## Na14Cd2O9 (P-3, trigonal), Na monovacancy, crystallographic site 2c, frac. coords. [0, 0, 0.25]
r2SCAN with HSE06 band edges results
remark: further charges may be stable
unpaired-electron count n_unp at a net charge of 0: 1
unpaired-electron count n_unp at a net charge of -1: 0.00

## TiSn9O20 (C2/m, monoclinic), N incorporated on the O sublattice, Wyckoff 4i, at 0.06 0 0.25 in direct coordinates
r2SCAN with HSE06 band edges results
remark: further charges may be stable
acceptor ionization energy (-/0): 2.16 eV
E_CBM - E(-/0): 1.11 eV

## (10-10)-oriented CdSe surface (P63mc, hexagonal), top layer a half layer of Cd2Se2, then CdSe, from the bulk band edges
DFT-HSE06 results
IP: 6.39 eV
measured: CdSe (phase not stated): ionisation energy 6.62 eV (photothreshold)

## BaZn2O3 (Immm), (001) surface, ending in BaO over Zn, from the bulk band edges
DFT-HSE06 results
E_vac − E_CBM: 0.53 eV

## tetragonal BaO2 (I4/mmm), (105) surface, ending in half a plane of BaO2 over BaO2, from the bulk band edges
DFT-r2SCAN results
E_vac − E_CBM: 1.20 eV

## (201)-oriented Zr2WSi2 surface (P4/mbm, tetragonal), top layer Si, then Zr
DFT-r2SCAN results
Si surface-atom displacement along the outward normal, referenced to the slab center: 0.04 Å

## BeCdGe2P4 (I-4, tetragonal), antisite Ge on the Cd sublattice
r2SCAN with HSE06 band edges results
remark: further charges may be stable
ZPL (h⁺ capture at q = +1): 1.20 eV
structural relaxation energy after a defect of charge +1 captures a hole: 0.25 eV
average phonon energy ⟨ħω⟩ for hole trapping at a defect of charge +1: 36 meV
lower limit on the Huang–Rhys factor for hole capture by a center of charge +1: 7.0
classical barrier for nonradiative hole capture in charge state +1: 0.89 eV
vertical emission energy for radiative hole capture by the +1 state: 0.95 eV

## HfNBr (Pmmn, orthorhombic)
r2SCAN+rVV10 results
E_exfol: 14.6 meV/Å²
exfoliation energy per atom: 35 meV per atom
single-layer ionisation potential: 6.39 eV
monolayer electron affinity: 3.86 eV

## PdPt3Cu2 (P-3m1), (10-10) surface, ending in Pt (out of PtCu) over Cu (out of PtCu) and PdPt
DFT-r2SCAN results
Pt surface-atom displacement along the outward normal, referenced to the slab center: -0.25 Å

## (101)-oriented Ca5MgZn2 surface (I4/mcm, tetragonal), top layer Ca, then Ca and Zn
DFT-r2SCAN results
vacuum work function: 2.68 eV

## (010)-oriented Ba2SrPt surface (Pnna, orthorhombic), top layer a half layer of Sr, then Ba
DFT-r2SCAN results
surface energy σ: 0.41 J/m2

## GaAlSbAs (R3m), (0001) surface, ending in Ga over As and, on the other side, ending in Sb over Al
r2SCAN+rVV10 results
mean surface energy γ: 1.19 J/m2
average isotropic surface stress (positive = tensile): 1.4 N/m

## m-ZrO2, Si incorporated on the Zr sublattice next to Nb incorporated on the Zr sublattice
DFT-HSE06 results
E(+/2+) - E_VBM: 0.60 eV
E_CBM - E(+/2+): 4.61 eV
E(0/+) - E_VBM: 4.05 eV
donor ionization energy (0/+): 1.16 eV
acceptor ionization energy (-/0): 4.42 eV
E_CBM - E(-/0): 0.79 eV

## (001)-oriented AgPtTeO6 surface (C2/c, monoclinic), top layer a half layer of Ag, then 3 O
DFT-r2SCAN results
average surface stress (f_xx + f_yy)/2 (positive in tension): -0.6 N/m

## IrSbS0.5Te0.5 (P213, cubic), random solid solution
DFT-HSE06 results
calculated band gap with SOC: 1.61 eV
calculated direct band gap: 2.00 eV
calculated E_g bowing factor: 0.50 eV
SOC-corrected bandgap bowing parameter: 0.40 eV

## Hg4BeSe5 (I-4, tetragonal), electron self-trapping
r2SCAN+rVV10 results
remark: no self-trapped carrier was found
trapping energy E_trap: 0.00 eV

## cubic Sc2O3 (Ia-3, cubic), Zr incorporated on the Sc sublattice next to F incorporated on the O sublattice
DFT-HSE06 results
remark: shallow levels aren't counted
most positive stable net charge: 2 e
minimum stable defect charge q: -2 e

## InP, H interstitial next to Se incorporated on the P sublattice
DFT-r2SCAN results
E(0/2+) - E_VBM: 0.55 eV

## BaZn3V2O8(OH)2 (R-3m, rhombohedral), Si incorporated on the vanadium sublattice
r2SCAN with HSE06 band edges results
remark: further charges may be stable; By its imaginary polar vibration the perfect crystal would distort at 0 K, and these numbers are for the undistorted form
acceptor ionization energy (-/0): 1.21 eV
E_CBM - E(-/0): 3.45 eV

## (001)-oriented Sr2SeS surface (P4/mmm, tetragonal), top layer SrS, then SrSe, from the bulk band edges
DFT-HSE06 results
E_vac − E_CBM: 1.63 eV

## beta-Si3N4 (P63/m), P on Si's site
PBE0 results
E(-/+) - E_VBM: 4.40 eV

## ScGeSbO6 (P42nm), Cr on Sc's site
r2SCAN with HSE06 band edges results
remark: further charges may be stable; Its formation energy is below zero at every Fermi level, so either the crystal takes up this defect in bulk, or a competing phase that would limit it isn't listed
unpaired-electron count n_unp at a net charge of +2: 1
unpaired-electron count n_unp at a net charge of +1: 2
unpaired-electron count n_unp at a net charge of 0: 3

## (110)-oriented chalcopyrite MgGeAs2 surface, top layer As, then MgGe, from the bulk band edges
DFT-r2SCAN results
E_vac − E_CBM: 3.99 eV

## Mg5CdO6 (C2/m)
r2SCAN with HSE06 band edges results
Fermi-level limit for hole doping measured upward from the top of the valence band: 0.17 eV
n-type doping limit below the CBM: 1.32 eV

## Hf2Zr2C3 (C2/m), (20-1) surface, ending in Hf over C
DFT-r2SCAN results
average surface stress (f_xx + f_yy)/2 (positive in tension): -0.3 N/m

## AgCd2GaS4 (I-42m, tetragonal), Li incorporated on the Cd sublattice
r2SCAN with HSE06 band edges results
remark: further charges may be stable
unpaired-electron count n_unp at a net charge of 0: 1
unpaired-electron count n_unp at a net charge of -1: 0.00

## brannerite-type MgV2O6, antisite vanadium on the Mg sublattice
r2SCAN with HSE06 band edges results
luminescence band width at 300 K for capture of an electron by the defect with charge +2: 0.46 eV

## IrF3 (C2/m, monoclinic)
DFT-HSE06 results
calculated bandgap in the monolayer limit: 4.02 eV

## MnSn4Te5 (I4), (110) surface, ending in Te over Sn, from the bulk band edges
r2SCAN+rVV10 results
IP: 4.21 eV

## rock-salt PbTe, Pb monovacancy, growth conditions most conducive to defect formation
r2SCAN+rVV10 with HSE06 band edges results
remark: further charges may be stable
formation energy (E_F = E_g/2): 0.04 eV

## Al, vanadium dissolved at low concentration
DFT-r2SCAN results
remark: it replaces Al
solution enthalpy referenced to the pure solute element: -0.73 eV
enthalpy of solution at saturation: 0.62 eV
volume difference relative to the pure host: -3.0 Å³ per solute atom
impurity magnetic moment: 1.6 μB

## AgSnO(AsO4) (C2/c, monoclinic), antisite Sn on the As sublattice
r2SCAN with HSE06 band edges results
remark: further charges may be stable
unpaired-electron count n_unp at a net charge of 0: 1
unpaired-electron count n_unp at a net charge of -1: 0.00